When the (10-10) surface of wurtzite HgTe (P63mc) (15.9 Å film) is calculated with DFT-PBEsol, the E_surf is 0.16 J/m2.
When the (100) surface of TaW (P2/m) (9.4 Å film) is calculated with EAM (force field), the E_surf is 2.93 J/m2.
When the (112̄0) AlBAs₂ surface (R3m, No. 160) (3.7 Å film) is calculated with DFT-PBE, the E_surf is 0.41 J/m2.
We ran DFT-PBE on the (001) surface of HfZrO4 (P21) (15.6 Å film) (remark: doubtful: it includes the strain energy of another functional's geometry) and found that its E_surf is 2.16 J/m2.
We ran MACE-MPA-0 (machine-learned potential) on the (112̄0) PtMgO₂ surface (R3̄m, No. 166) (5.9 Å film) and found that its E_surf is 0.89 J/m2.
We ran DFT-PBEsol on the (110) ThBaTe₄ surface (C2/m, No. 12) (17.1 Å film) and found that its E_surf is 0.67 J/m2.
We ran DFT-r2SCAN on the (0001) hcp Cu surface (10.3 Å film) (remark: doubtful: it includes the strain energy of another functional's geometry) and found that its E_surf is 1.55 J/m2. Experiment gives Cu (fcc, Fm-3m) a mean surface energy of 1.75 J/m².
When the (112̄0) ferroelectric NbLiO₃ surface (10.3 Å film) is calculated with WC (remark: doubtful: it includes the strain energy of another functional's geometry), the E_surf is 1.21 J/m2.
When the (100) FeCo surface (Cmmm, No. 65) (4.2 Å film) is calculated with MEAM (force field), the E_surf is 2.48 J/m2.
We ran DFT-r2SCAN on the (100) B27 TiSi surface (9.8 Å film) and found that its E_surf is 2.47 J/m2.
When the (11-20) surface of CuPt-ordered InAlP2 (R3m) (12.1 Å film) is calculated with r2SCAN+SOC (remark: doubtful: it includes the strain energy of another functional's geometry), the E_surf is 0.81 J/m2.
When the (010) surface of TiPdSi2 (P21/m) (3.5 Å film) is calculated with DFT-PBE (remark: doubtful: it includes the strain energy of another functional's geometry), the E_surf is 1.31 J/m2.
When the (112̄0) alpha-Bi surface (9.2 Å film) is calculated with DFT-PBE, the E_surf is 0.32 J/m2. In the lab, Bi (phase not stated) shows a mean surface energy of 0.5 J/m² (513 K).
When the (0001) surface of C40 CrSi2 (P6222) (8.5 Å film) is calculated with MACE-MPA-0 (machine-learned potential), the E_surf is 1.64 J/m2.
When the (100) surface of ReGe2 (C2/m) (8.0 Å film) is calculated with SevenNet-0 (machine-learned potential), the E_surf is 1.17 J/m2.
We ran PBE+D3(BJ) on the (112̄0) LaRbCl₄ surface (R3̄m, No. 166) (10.2 Å film) and found that its E_surf is 0.30 J/m2.